Calculated properties

r²SCAN predicts that CrHf8Ir4V3 (space group No. 221) has a ΔEf of -0.61 eV/atom.
r²SCAN+SOC gives Hf3N7Nb4 (space group No. 12) a ΔEf of -1.52 eV/atom.